Calculated properties

Mo$_{5}$ZrC$_{6}$ (P4/mmm)
functional: r²SCAN
N(E) within ~0.4 eV of E$_{F}$: 0.567 states/eV per atom

Ga$_{4}$As$_{3}$Bi (P$\bar{4}$3m)
functional: r²SCAN
formation energy: -0.3 eV per atom

Au$_{5}$Ca (P6/mmm)
functional: PBEsol
N(E) within ~0.2 eV of E$_{F}$: 0.312 states/eV per atom
direction-averaged Drude plasma frequency: 6.092 eV
in-plane Drude plasma frequency: 5.109 eV
Drude plasma frequency for light polarized along c: 7.690 eV
ρ$_{0λ}$ averaged over transport directions: 13.11 10⁻¹⁶ Ω m²
(ρλ)_ab: 17.28 10⁻¹⁶ Ω m²

TiNb2Ru (F-43m), at 9 GPa
functional: PET-OMat-S (machine-learned potential)
cell volume per atom: 16 Å³/atom

NbSnAsO$_{6}$ (P312)
functional: MACE-MPA-0 (machine-learned potential)
lowest optical phonon frequency at Γ (imaginary shown as negative): -161.7 1/cm

Zr$_{3}$ScO (Pm$\bar{3}$m)
functional: PBEsol
bulk modulus B: 125 GPa

BN (F$\bar{4}$3m)
functional: DD-r2SCANH
calculated E$_{gap}$: 6.6 eV
lab value: band gap = 6.4 eV (zincblende, 300 K, indirect)

ZnFr$_{2}$F$_{4}$ (I4/mmm)
functional: PET-MAD-S 1.6 (machine-learned potential)
Hill shear modulus: 15.47 GPa
E$_{Hill}$: 40.17 GPa
elastic constant C$_{11}$: 63.97 GPa
elastic constant C$_{12}$: 28.33 GPa
elastic constant C$_{13}$: 19.92 GPa
elastic constant C$_{33}$: 42.98 GPa